DFT results

According to LDA, a (111)-oriented surface of diruthenium phosphide (No. 225) (slab thickness = 15.8 Å) (remark: doubtful: it includes the strain energy of another functional's geometry) has a surface energy of 2.24 J/m².
According to LDA, zinc incorporated on the aluminum sublattice in titanium tungsten aluminum carbide (TiWAlC) (No. 164) (Zn doping level: 12.5%) has a lattice constant a of 2.979 Å, a lattice constant c of 13.46 Å, a mean distance from the doped site to its 12 nearest neighbours of 2.879 Å and a change in volume per atom of -0.210 %.